First-principles data

Compound & Space group & Case & Functional & Result \\
\hline
CdSbO2Cl & P21/m & (010) surface, 8.0 Å film & HSE06 & theoretical smallest direct gap 3.471 eV \\
Zn$_{3}$TaNb$_{2}$F$_{18}$ & Immm & - & PET-MAD-S 1.6 (machine-learned potential) & highest zone-centre vibration of the computed cell 655.3 cm⁻¹; energy of mixing from ZnNbF6 and ZnTaF6 in the Fm-3m structure -6.257 meV/atom \\
rock-salt NaCl & Fm-3m & (001) surface, 5.6 Å film & r²SCAN & distance between the film's outermost nuclei 2.913 Å \\
MnFe$_{2}$Ni$_{3}$ & P4/mmm & Au incorporated on the Ni sublattice (Au$_{Ni}$) (site 4 of 4), 16.7% Au & HISS & density of states within about 0.4 eV of the Fermi level 0.280 states/eV per atom; spin polarisation near the Fermi level -35.02 %; net spin moment of the cell 24.28 μB; largest spin moment on one atom 4.112 μB \\